Calculated properties

1. CsNiCrI6 [F-43m, cubic]: r²SCAN+rVV10 volume 37.8 A^3/atom
2. Zr3VBe3Si3 [Amm2]: r2SCAN volume 14.6 A^3/atom